Computed values

Compound; Symmetry; Case; Theory; Remark; Workfunction [eV]
platinum; -; (10-10) surface slab, thickness of about 10 Å, with substitution of the outermost Pt by Ag; mBEEF; -; 4.86
(100) Ga2Hf surface; Cmmm; 7.9 Å slab; r2SCAN-L; -; 4.22
(010) AlCo3Mn2 surface; Cmmm; 11.9 Å slab; r2SCAN meta-GGA; -; 4.64
Pt3V; -; (001) surface slab, film thickness ca. 9 Å, {0001} surface in the underlying hexagonal setting; r2SCAN meta-GGA; doubtful; 5.31
(101) Hf5RhSb2 surface; I4/mcm; 12.2 Å slab; r2SCAN+D3(BJ); -; 3.76
Au2NiZn; -; (110) surface slab, with a thickness of about 8 Å; HSE06 hybrid DFT; -; 4.76
AgCuLa2; -; (110) surface slab, thickness of about 8 Å, with substitution of the outermost Ag by Au; r2SCAN meta-GGA; -; 2.92
nickel(II) selenide; R-3m; atomically thin sheet, 1-layer slab; optB86b-vdW; -; 4.83
(311) L12 FePd3 surface; -; 3.5 Å slab; PBEsol+SOC; -; 4.68
(11-20) Ag2SrZn surface; R3m; 9.1 Å slab; HSE06 hybrid DFT; -; 3.37
(001) Fe2Mn surface; Fmmm; 11.9 Å slab; r2SCAN meta-GGA; -; 4.99
(010) Al3La2MgPt2 surface; Cm; 10.8 Å slab; MS0; -; 3.75
HfVGe; P4/nmm; (100) surface, 11.0 Å film; GGA-PBEsol; -; 4.18
(11-20) B4CaNb surface; P6/mmm; 7.7 Å slab; HSE06 hybrid DFT; -; 3.49
(11-20) Ni2PdPt surface; R3m; 8.0 Å slab; HSE06 hybrid DFT; -; 4.53
(100) Ge2NbSi2Ti surface; C2; 8.5 Å slab; r2SCAN meta-GGA; -; 4.27
(010) Ni2SnY2 surface; Immm; 5.6 Å slab; r2SCAN+rVV10; -; 3.79
(10-10) CuGe2Mg3Sc3 surface; P-62m; 18.1 Å slab; r2SCAN meta-GGA; -; 3.27
SbSe; C2/m; sheet, 3 layers; DFT-LDA; -; 4.87
(100) silver nickel oxide surface; C2/m; 10.4 Å slab; GGA-PBEsol; doubtful; 5.29
CaCu2Al; R3m; (11-20) surface, 4.2 Å film; r2SCAN meta-GGA; -; 3.68
AsClSe; -; neutral vacant As site in a sheet, periodic cell with 36 atoms; PBEsol+D3(BJ); doubtful; 5.64
(010) CaIrSr2 surface; Pnma; 9.7 Å slab; r2SCAN meta-GGA; doubtful: the k-mesh, or the interpolation on it, may be too coarse; 2.58
(010) AgIn2Ni surface; Imm2; 6.5 Å slab; HISS; doubtful: the cell's symmetry or starting geometry may have kept it from a lower structure; 4.27